First-principles data

We ran r2SCAN on La₂MgCoSn in P4/mmm (remark: metallic, and in good metals electrons carry most of the heat) and found that its K/G is 1.78, its longitudinal wave speed cL is 4.04 km/s, its vt is 2.29 km/s, its average speed of sound is 2.55 km/s, its TD is 254 K and its theoretical minimum κL is 0.54 W m-1 K-1.